low-density amorphous InGaZnO4 (5.53 g/cm³), O atom (bonded to 1 In and 2 Ga at 1.86 to 2.13 Å), defect-free, melt-quenched sample 3
functional: r2SCAN with semicore states
remark: such values missed their lab check; a learned potential made the glass
nuclear quadrupole coupling constant C_Q of ¹⁷O: 6.44 MHz